Calculated properties

We ran r2SCAN+U fit to orders on KNiF4 (Cmcm, #63) (transition: Néel) and found that its paramagnetic Curie temperature θp by total-energy mapping of magnetic orders is -76 K, its spin-wave bandwidth (total-energy mapping method) is 186 meV and its spin-wave speed c from a spin model fitted to the energies of magnetic orderings is 55.8 km s⁻¹.
We ran r2SCAN+rVV10 fit to orders on Cr2CF2 (P63mc, #186) (transition: Néel) and found that its paramagnetic Curie temperature θp by total-energy mapping of magnetic orders is -976 K, its spin-wave bandwidth (total-energy mapping method) is 428 meV and its spin-wave speed c from a spin model fitted to the energies of magnetic orderings is 91.5 km s⁻¹.
We ran r2SCAN+U fit to orders on Cs3NiO2(SeO3) (P-1) (transition: Curie) and found that its paramagnetic Curie temperature θp by total-energy mapping of magnetic orders is -21 K and its spin-wave bandwidth (total-energy mapping method) is 10 meV.
When RbPdCrF6 (F-43m, #216) (transition: Curie) is calculated with r2SCAN fit to orders, the paramagnetic Curie temperature θp by total-energy mapping of magnetic orders is 203 K, the spin-wave bandwidth (total-energy mapping method) is 110 meV and the spin-wave stiffness D from energy mapping is 84 meV Å².
When FeOF (iron oxyfluoride) (Pmn21, #31) is calculated with r2SCAN+U fit to orders, the paramagnetic Curie temperature θp by total-energy mapping of magnetic orders is -1204 K.
When Cr2Se2BrCl (P3m1, #156) (transition: Curie) is calculated with r2SCAN+rVV10 fit to orders, the paramagnetic Curie temperature θp by total-energy mapping of magnetic orders is 546 K and the spin-wave bandwidth (total-energy mapping method) is 145 meV.
We ran r2SCAN+U+rVV10 fit to orders on BaFe2O4 (barium monoferrite) (Ama2, #40) (transition: Néel) and found that its paramagnetic Curie temperature θp by total-energy mapping of magnetic orders is -1358 K, its spin-wave bandwidth (total-energy mapping method) is 134 meV and its spin-wave speed c from a spin model fitted to the energies of magnetic orderings is 41.9 km s⁻¹.
We ran r2SCAN+U fit to orders on Fe3CrO6 (R32) (transition: Néel) and found that its paramagnetic Curie temperature θp by total-energy mapping of magnetic orders is -861 K, its spin-wave bandwidth (total-energy mapping method) is 99 meV and its spin-wave speed c from a spin model fitted to the energies of magnetic orderings is 27.8 km s⁻¹.
We ran r2SCAN+U fit to orders on CsCoO2 (Pnma, #62) (transition: Néel) and found that its paramagnetic Curie temperature θp by total-energy mapping of magnetic orders is -1464 K, its spin-wave bandwidth (total-energy mapping method) is 166 meV and its spin-wave speed c from a spin model fitted to the energies of magnetic orderings is 57.1 km s⁻¹.
When Fe2OF3 (C2/m, #12) (transition: Curie) is calculated with r2SCAN+U fit to orders, the paramagnetic Curie temperature θp by total-energy mapping of magnetic orders is -550 K and the spin-wave bandwidth (total-energy mapping method) is 67 meV.
When FeCrO3 (R3c) (transition: Néel) is calculated with r2SCAN+U fit to orders, the paramagnetic Curie temperature θp by total-energy mapping of magnetic orders is -777 K.
When NiF3 (R-3) (transition: Curie) is calculated with r2SCAN+U fit to orders, the paramagnetic Curie temperature θp by total-energy mapping of magnetic orders is 98 K, the spin-wave bandwidth (total-energy mapping method) is 38 meV and the spin-wave stiffness D from energy mapping is 141 meV Å².
When TlMo2F7 (Fm-3m, #225) (transition: Néel) is calculated with r2SCAN+U fit to orders, the paramagnetic Curie temperature θp by total-energy mapping of magnetic orders is -347 K, the spin-wave bandwidth (total-energy mapping method) is 59 meV and the spin-wave speed c from a spin model fitted to the energies of magnetic orderings is 21.0 km s⁻¹.
We ran r2SCAN+U+rVV10 fit to orders on Cs2FeCl5 (P4/mmm, #123) (transition: Néel) and found that its paramagnetic Curie temperature θp by total-energy mapping of magnetic orders is -380 K, its spin-wave bandwidth (total-energy mapping method) is 39 meV and its spin-wave speed c from a spin model fitted to the energies of magnetic orderings is 28.8 km s⁻¹.
We ran r2SCAN+U fit to orders on Mg2MnO3 (P-3m1, #164) (transition: Néel) and found that its paramagnetic Curie temperature θp by total-energy mapping of magnetic orders is -274 K.
We ran r2SCAN+U fit to orders on Li2Fe4O7 (C2, #5) (transition: Néel) and found that its paramagnetic Curie temperature θp by total-energy mapping of magnetic orders is -1461 K.